At the an optimally tuned hybrid (PBE-based) level, antifluorite K2O (space group Fm-3m) shows a calculated band gap indirectness (E_dir − Eg) from the optimally tuned hybrid of 0.51 eV, a tuned short-range exact-exchange mixing parameter of 26.4 % and a second central moment of the Wannier function used in the tuning procedure of 1.44 Å².

According to r2SCAN, ScW4Al8 (space group I4/mmm) has a ΔHf of -0.1 eV/atom.

According to r2SCAN, Li5AuO4 (space group Fddd) has a calculated VBM–CBM gap of 2.6 eV.

According to r2SCAN, Nb6Mn16Si7 (space group Fm-3m) has a V/N of 13 Å³/atom.